DFT results

Within ωB97M-V//ωB97X-D3(BJ), the gas-phase dissociation MoO2Et⁺ → Mo(O)Et + O⁺ (remark: not checked against measurements) is found to have a ΔE of dissociation at 0 K of 12.17 eV.
Within ωB97M-V//ωB97X-D3(BJ), removal of one neutral chlorine atom from TaCl4(OH)⁺ in vacuum to leave TaCl3(OH)⁺ (remark: not checked against measurements) is found to have a ΔE of dissociation at 0 K of 0.50 eV.
Within ωB97M-V//ωB97X-D3(BJ), the unimolecular decomposition of isolated Ga(OSiH3)⁺ to SiH3O and Ga⁺ (remark: not checked against measurements) is found to have a ΔE of dissociation at 0 K of 1.19 eV.
the gas-phase dissociation Hf(NMe2)2(OiPr)⁻ → Hf(NMe2)2⁻ + OiPr was studied in ωB97M-V//ωB97X-D3(BJ) (remark: not checked against measurements), where its ΔE of dissociation at 0 K equals 5.23 eV.